MACE-MPA-0 (machine-learned potential) predicts that In3Ga2P4Sb (Cm) (+2.25% shear strain between [100] and [010]) (remark: without LO-TO splitting) has a highest Γ-point phonon frequency of 335 cm-1. HSEsol gives LaIrZn (P-6m2) (+2.4% uniaxial strain along [1-100]) a lowest zone-centre optic mode frequency (negative when imaginary) of 67.31 cm-1. DFT-HSE06 predicts that AgAu2TeSe3I (No. 8) (constrained to the AgAu2TeSe3Br lattice) (remark: doubtful: it relaxed to a cell whose proportions differ from the given one's by over 8%) has a calculated lowest direct bandgap of 1.747 eV. r2SCAN+D3(BJ) gives P2SSe2 (R-3m) a cell volume per atom of 19.7 Å³/atom. PBE0-1/3 predicts that Al4P2AsSb (Pmm2) (at 1.5 GPa) has a calculated VBM–CBM gap of 2.17 eV. DFT-HSE06 predicts that Pd3FeCu2 (No. 123) has a DOS near EF (about ±0.2 eV) of 0.211 states/eV per atom, a spin polarization ratio near the Fermi energy of -14.36 % and a maximum local spin moment of 3.768 Bohr magnetons. DFT-HSE06 gives HfVS2Se2 (C2/m) a net spin moment of 0.18 μB/atom. DFT-r2SCAN predicts that PdInO2 (No. 194) has a cell volume per atom of 14.0 Å³/atom.